Computed values

A H_i[0] center in Rh5GaS8 (F222, No. 22) (28-site supercell, all Δμ = 0 relative to the elemental phases) was studied in PBEsol, where its formation energy E_f equals -0.35 eV.
A Si_Ge[0] center (4-fold site) in GeSiC3 (Cm, No. 8) (calculated in a cell of 30 atoms) was studied in vdW-DF3-opt2, where its density of states N(E) averaged over approximately EF ± 0.4 eV equals 0.123 states/eV per atom.
The (001) surface of Mg5TiIr6 (Immm, No. 71) (thickness t = 6.5 Å) was studied in PBEsol, where its specific surface energy equals 1.93 J/m².
The (11-20) surface of HoTlS2 (R-3m, No. 166) (thickness t = 4.0 Å) was studied in PBEsol (remark: not the ground state), where its avg. NN distance rNN equals 2.664 Å, its slab thickness between the outermost nuclei equals 1.997 Å and its smallest interatomic separation equals 2.563 Å.
Within HSE06, the (100) surface of Al5NP3As (Imm2, No. 44) (thickness t = 7.5 Å) is found to have a theoretical Eg^dir of 1.726 eV.
Within SevenNet-l3i5 (machine-learned potential), Sr3In2As4 (C2/m) is found to have a volume of 31.8 Å^3/atom.
Within MS0, the (11-20) surface of IrRh2Pt (R-3m, No. 166) (thickness t = 4.1 Å) is found to have a density of states N(E) averaged over approximately EF ± 0.2 eV of 2.132 states/eV per atom.
Sc2NiAs (Amm2, No. 38) was studied in LDA (remark: doubtful: it includes the strain energy of another functional's geometry), where its formation energy from the elements equals -0.96 eV atom⁻¹.
Within HSE12s, La2Rh2Au (P4/mbm) is found to have a density of states N(E) averaged over approximately EF ± 0.4 eV of 0.497 states/eV per atom.
A sheet of VSn2S5Se (Cm, No. 8) (thickness of 2 layers) was studied in HSE06+D3(BJ), where its net magnetization equals 0.11 μB per atom.
Within PET-OMat-S (machine-learned potential), YPd2ZnGa2 (P-3m1) (remark: without LO-TO splitting) is found to have a top zone-centre optical mode of 200 cm⁻¹.
Within r2SCAN+rVV10, a sheet of Co2Te2ClBr (Pmm2, No. 25) (thickness of 2 layers) (remark: doubtful) is found to have an E_vac − EF of 6.39 eV.
Within PET-OMat-S (machine-learned potential), Ca4Mg (I4/m, No. 87) is found to have a formation energy from the elements of -0.01 eV atom⁻¹.
Within HSE06, a (010) film of BaMgF4 (barium magnesium fluoride) (thickness t ≈ 7 Å) is found to have a theoretical bandgap of 8.70 eV.
The (100) surface of CsAuClF2 (C2/m, No. 12) (thickness t = 9.4 Å) was studied in SCAN+rVV10, where its conduction band minimum below the vacuum level equals 4.71 eV.
A V_Si[0] center in Ti2Mn3Si (P63/mmc, No. 194) (calculated in a cell of 36 atoms) was studied in r2SCAN, where its density of states N(E) averaged over approximately EF ± 0.4 eV equals 0.929 states/eV per atom.